First-principles data

unsupported 8-cation-layer (011) slab cleaved from ferroelectric o-HfO2 (Pca21), polar c axis, 3 O replaced with F (2 F per O) on each face of a 37 Å² surface cell by one-shot HSE06 on r²SCAN+rVV10 orbitals and geometries (remark: not checked against measurements; the k-mesh can miss a band edge) → χ (P⁺ surface) 3.66 eV
unsupported 3-cation-layer (111) slab cleaved from ferroelectric o-Hf0.5Zr0.5O2 (Pca21), polar axis: c, ordering: alternate Hf/Zr planes, surface substitution: O → 2 F, count on each face: 4 per 45 Å² cell by HSE06 on r²SCAN+rVV10 geometries (remark: not checked against measurements; it may have no barrier to the lower form; only metastable; the k-mesh can miss a band edge) → Eea relative to the bulk conduction-band edge (negatively polarised face) 5.19 eV